DFT results

| Formula | Symmetry | Case | Method | Remark | Result |
|---|---|---|---|---|---|
| ordered AlP0.5As0.5 | R3m, rhombohedral | at 4 GPa | LDA | - | hole effective mass (harmonic mean over directions) 0.288 m₀ |
| Pr2NiSi2 | C2/m | - | PBE | - | enthalpy of formation -0.70 eV/atom |
| MgZnAl4O8 | F-43m | +1.2% biaxial strain in the (001) plane | PET-OMAD-S (machine-learned potential) | - | total energy per atom referenced to zero strain 2.158 meV per atom; mean biaxial stress (tension positive) 2.994 GPa |
| CsLaZr2O6 | Amm2, orthorhombic | -1% uniaxial strain along [010] | r2SCAN | - | m_e* 0.68 m₀ |
| Ge2PBr | - | freestanding sheet, +1.2% uniaxial strain along a shortest lattice vector | LDA | - | VBM depth below vacuum 5.77 eV |
| Bi2Sb | C2/m, monoclinic | +2% uniaxial strain along [001], other dimensions held | rev-vdW-DF2 | doubtful | D(E) averaged from about 0.2 eV below to about 0.2 eV above E_F 0.098 states/eV per atom |
| CdZnSe2 | P3m1 | at 2 GPa | Stillinger-Weber (force field) | - | lowest q = 0 optical phonon frequency ν_opt (minus sign if imaginary) 76.13 cm⁻¹ |
| Er2Fe5Pb | Cmcm | - | PBE | - | enthalpy of formation 0.01 eV/atom |
| SrCaAl4Si4 | P2/m | - | PBE | - | lattice parameter along the a axis 7.217 angstrom; cell length b 4.194 angstrom; length of lattice vector c 7.264 angstrom; crystallographic density D_x 2.628 g/cm³; nearest-neighbor distance averaged over all atoms 2.632 angstrom; angle between the a and c axes of the conventional cell 90.01 degrees |
| fluorite-type PtSn2 | Fm-3m, cubic | - | r2SCAN | without LO-TO splitting | highest-frequency Γ mode without LO–TO splitting 142 cm⁻¹ |
| W3VS8 | Pmm2, orthorhombic | - | r2SCAN | - | D(E) averaged from about 0.4 eV below to about 0.4 eV above E_F 0.221 states/eV per atom |
| Cd3SSe2 | R3, rhombohedral | +3% biaxial strain in the (0001) plane, other dimensions held | HSE06@PBE | - | calculated E_g 1.39 eV |
| ordered Mg0.5Cd0.5Se | R3m, rhombohedral | - | PBE | - | crystallographic density D_x 4.338 g/cm³; nearest-neighbor distance averaged over all atoms 2.617 angstrom; lattice parameter along the a axis 4.310 angstrom; length of lattice vector c 21.03 angstrom; average distance from the Se site to its 4 nearest neighbors 2.637 angstrom |
| ZrS2 (zirconium disulfide) | P42/nmc, tetragonal | - | HSE06@PBE | - | calculated smallest valence-to-conduction band gap at the same k-point 1.983 eV |
| SnPtS2Se2 | - | freestanding sheet, +1.6% biaxial strain in its plane | optB88-vdW | - | VBM depth below vacuum 5.86 eV |
| W2Re | Fmmm, orthorhombic | +1% biaxial strain in the (001) plane | PBE | - | D(E) averaged from about 0.2 eV below to about 0.2 eV above E_F 0.767 states/eV per atom; average electron speed at the Fermi level 6.615 10⁵ m/s |